With vdW-DF2, we obtain for a 2D sheet of orthorhombic Ti4N4Cl3Br [Fmm2] (2L) (remark: doubtful) an electron affinity of 6.39 eV.
Calculations on rhombohedral ordered ZnS0.5Se0.5 [R3m] with PET-OMat-S (machine-learned potential) yield a volume of 21.9 Å³ per atom.
Calculations on an iron substitutional on cobalt (Fe_{Co}) in hexagonal cobalt(II) telluride [P6_3/mmc] (Fe doping level: 6.25%) with GGA-PBEsol (remark: doubtful: the average over energy may be far from the value at the Fermi level itself, and can even change the other way) yield a density of states within about 0.4 eV of the Fermi level of 0.860 states/eV per atom.
Calculations on the (11-20) trigonal ZnMgSSe surface [P3m1] (d_slab = 8.1 Å) with PET-MAD-S 1.6 (machine-learned potential) yield a surface energy of 0.41 J/m².